First-principles data

We ran PET-MAD-S 1.6 (machine-learned potential) on La7RuPdTe2 [Cm] and found that its arithmetic mean of the Voigt and Reuss shear moduli is 10.32 GPa, its aggregate Young's modulus Y (VRH) is 28.64 GPa and its Poisson's ratio νH in the Hill approximation is 0.388.

When L10 PdNi [P4/mmm] is calculated with MACE-MPA-0 (machine-learned potential), the arithmetic mean of the Voigt and Reuss shear moduli is 73.61 GPa, the aggregate Young's modulus Y (VRH) is 193.7 GPa, the elastic stiffness constant C11 is 272.4 GPa, the elastic stiffness constant C12 is 96.04 GPa, the elastic stiffness constant C13 is 153.1 GPa and the elastic stiffness constant C33 is 227.3 GPa.

We ran PET-OMAD-S (machine-learned potential) on Ru3Rh [Pm-3m] and found that its arithmetic mean of the Voigt and Reuss shear moduli is 209.6 GPa, its aggregate Young's modulus Y (VRH) is 513.0 GPa, its frequency of the highest optical mode at Γ in the computed cell is 183.2 cm^-1, its mixing energy relative to Ru and Rh in the Fm3̄m structure is 8.700 meV atom⁻¹, its Poisson's ratio νH in the Hill approximation is 0.224 and its longitudinal wave velocity of the polycrystalline aggregate is 6.837 km/s.

When monoclinic ScInAlN₃ [P2₁/m] is calculated with MACE-MPA-0+D3(BJ) (machine-learned potential), the arithmetic mean of the Voigt and Reuss shear moduli is 124.7 GPa, the aggregate Young's modulus Y (VRH) is 315.4 GPa, the frequency of the highest optical mode at Γ in the computed cell is 631.5 cm^-1, the Poisson's ratio νH in the Hill approximation is 0.265, the longitudinal wave velocity of the polycrystalline aggregate is 8.124 km/s and the polycrystalline transverse sound velocity is 4.596 km/s.

We ran DFT (PBEsol) on tetragonal In₃PAs₂ [I4̄m2] and found that its arithmetic mean of the Voigt and Reuss shear moduli is 27.88 GPa, its aggregate Young's modulus Y (VRH) is 72.23 GPa, its elastic stiffness constant C11 is 102.2 GPa, its elastic stiffness constant C12 is 27.92 GPa, its elastic stiffness constant C13 is 46.57 GPa and its elastic stiffness constant C33 is 82.84 GPa.

When trigonal Sn₂CSi₉ [P3] is calculated with MACE-MPA-0 (machine-learned potential), the arithmetic mean of the Voigt and Reuss shear moduli is 30.51 GPa, the aggregate Young's modulus Y (VRH) is 78.43 GPa, the elastic stiffness constant C11 is 103.9 GPa, the elastic stiffness constant C12 is 45.45 GPa, the elastic stiffness constant C13 is 30.82 GPa and the elastic stiffness constant C33 is 126.3 GPa.

When trigonal ordered Mg₀.₂₅Hg₀.₇₅S [P3m1] is calculated with DFT (PBEsol), the arithmetic mean of the Voigt and Reuss shear moduli is 15.89 GPa, the aggregate Young's modulus Y (VRH) is 43.75 GPa, the elastic stiffness constant C11 is 82.52 GPa, the elastic stiffness constant C12 is 52.04 GPa, the elastic stiffness constant C13 is 43.00 GPa and the elastic stiffness constant C33 is 90.17 GPa.

When monoclinic Nb₃As₃I₂Br [Cm] is calculated with MACE-MPA-0 (machine-learned potential), the arithmetic mean of the Voigt and Reuss shear moduli is 13.85 GPa, the aggregate Young's modulus Y (VRH) is 35.78 GPa and the frequency of the highest optical mode at Γ in the computed cell is 200.5 cm^-1.

When monoclinic ordered Sc₀.₂₅In₀.₅Al₀.₂₅N [Cm] is calculated with PET-OMAD-S+D3(BJ) (machine-learned potential), the arithmetic mean of the Voigt and Reuss shear moduli is 54.82 GPa, the aggregate Young's modulus Y (VRH) is 147.0 GPa, the Poisson's ratio νH in the Hill approximation is 0.341, the longitudinal wave velocity of the polycrystalline aggregate is 6.433 km/s, the polycrystalline transverse sound velocity is 3.160 km/s and the Debye characteristic temperature from elastic data is 443.5 K.

When Li4ZnCd3As4 [P-43m] is calculated with DFT (PBE), the arithmetic mean of the Voigt and Reuss shear moduli is 29.77 GPa, the aggregate Young's modulus Y (VRH) is 73.52 GPa, the frequency of the highest optical mode at Γ in the computed cell is 313.0 cm^-1, the mixing enthalpy with respect to F4̄3m LiCdAs and F4̄3m LiZnAs is 4.543 meV atom⁻¹, the Poisson's ratio νH in the Hill approximation is 0.235 and the longitudinal wave velocity of the polycrystalline aggregate is 4.148 km/s.

When orthorhombic ordered HfSi₀.₅Ge₀.₅O₄ [Immm] is calculated with SevenNet-l3i5 (machine-learned potential), the arithmetic mean of the Voigt and Reuss shear moduli is 115.6 GPa, the aggregate Young's modulus Y (VRH) is 296.1 GPa, the frequency of the highest optical mode at Γ in the computed cell is 780.3 cm^-1, the mixing enthalpy with respect to Cmmm HfSiO₄ and Cmmm HfGeO₄ is -0.890 meV atom⁻¹, the Poisson's ratio νH in the Hill approximation is 0.281 and the longitudinal wave velocity of the polycrystalline aggregate is 7.096 km/s.

We ran r2SCAN meta-GGA on antifluorite K₂S and found that its arithmetic mean of the Voigt and Reuss shear moduli is 9.75 GPa, its aggregate Young's modulus Y (VRH) is 25.19 GPa, its elastic stiffness constant C11 is 34.95 GPa, its elastic stiffness constant C12 is 12.74 GPa, its elastic stiffness constant C44 is 8.94 GPa and its Poisson's ratio νH in the Hill approximation is 0.292.

We ran PET-OMat-S (machine-learned potential) on In2Al4As3P3 [P3m1] and found that its arithmetic mean of the Voigt and Reuss shear moduli is 34.37 GPa, its aggregate Young's modulus Y (VRH) is 87.75 GPa, its elastic stiffness constant C11 is 111.9 GPa, its elastic stiffness constant C12 is 44.35 GPa, its elastic stiffness constant C13 is 36.04 GPa and its elastic stiffness constant C33 is 133.3 GPa.

When trigonal In₂GaB₃N₃P₃ [P31m] is calculated with DFT (PBE), the arithmetic mean of the Voigt and Reuss shear moduli is 84.75 GPa, the aggregate Young's modulus Y (VRH) is 209.9 GPa, the frequency of the highest optical mode at Γ in the computed cell is 868.1 cm^-1 and the mixing enthalpy with respect to P3m1 InBNP and P3m1 GaBNP is -1.841 meV atom⁻¹.

We ran PET-MAD-S 1.6 (machine-learned potential) on wurtzite GaAs [P63mc] and found that its arithmetic mean of the Voigt and Reuss shear moduli is 40.30 GPa, its aggregate Young's modulus Y (VRH) is 99.80 GPa, its elastic stiffness constant C11 is 122.6 GPa, its elastic stiffness constant C12 is 41.02 GPa, its elastic stiffness constant C13 is 25.58 GPa and its elastic stiffness constant C33 is 142.4 GPa. Experimentally, GaAs (F-43m) has a Young's modulus of 117 GPa. Experimentally, GaAs (zincblende, F-43m) has a shear modulus of 48.8 GPa (isotropic polycrystal average).

When TaNbP2 [Pmm2] is calculated with MACE-MPA-0 (machine-learned potential), the arithmetic mean of the Voigt and Reuss shear moduli is 120.4 GPa and the aggregate Young's modulus Y (VRH) is 303.5 GPa.